First-principles data

At the r²SCAN level, V12CrGa3 (Pmmm, No. 47) shows a stiffness coefficient c11 of 284 GPa, a stiffness coefficient c12 of 99.4 GPa, a stiffness coefficient c13 of 114 GPa, a stiffness coefficient c22 of 317 GPa, a stiffness coefficient c23 of 110 GPa and a stiffness coefficient c33 of 300 GPa.
At the r²SCAN level, SrZn2Al2 (P4/mmm, No. 123) shows a stiffness coefficient c11 of 135 GPa, a stiffness coefficient c12 of 9.1 GPa, a stiffness coefficient c13 of 40.0 GPa, a stiffness coefficient c33 of 115 GPa, a stiffness coefficient c44 of 60.9 GPa and a stiffness coefficient c66 of 43.3 GPa.
According to r2SCAN+U, Co2VO3(PO4) (Cm) has a stiffness coefficient c11 of 195 GPa, a stiffness coefficient c12 of 85.5 GPa, a stiffness coefficient c13 of 103 GPa, a stiffness coefficient c22 of 179 GPa, a stiffness coefficient c23 of 115 GPa and a stiffness coefficient c33 of 203 GPa.
According to r²SCAN, BaMnS3 (Pnma, No. 62) has a stiffness coefficient c11 of 82.0 GPa, a stiffness coefficient c12 of 19.3 GPa, a stiffness coefficient c13 of 30.7 GPa, a stiffness coefficient c22 of 83.6 GPa, a stiffness coefficient c23 of 29.7 GPa and a stiffness coefficient c33 of 80.4 GPa.